First-principles data

Within DFT (r2SCAN), Zr6Fe2Au in Immm is found to have a mean Bader basin volume V_Bader of Zr of 18.0 Å³, a mean Bader basin volume V_Bader of Fe of 20.5 Å³ and a mean Bader basin volume V_Bader of Au of 29.7 Å³.
Within DFT (r2SCAN), CuTi8N4 in C2/m is found to have a mean Bader basin volume V_Bader of Cu of 21.4 Å³, a mean Bader basin volume V_Bader of Ti of 11.8 Å³ and a mean Bader basin volume V_Bader of N of 11.3 Å³.
LaErTe3 in Cmcm was studied in r2SCAN+rVV10, where its mean Bader basin volume V_Bader of La equals 23.5 Å³, its mean Bader basin volume V_Bader of Er equals 16.7 Å³ and its mean Bader basin volume V_Bader of Te equals 41.7 Å³.
Na2GaAlO4 in I-4 was studied in DFT (r2SCAN), where its mean Bader basin volume V_Bader of Na equals 8.7 Å³, its mean Bader basin volume V_Bader of Ga equals 8.9 Å³, its mean Bader basin volume V_Bader of Al equals 3.6 Å³ and its mean Bader basin volume V_Bader of O equals 17.5 Å³.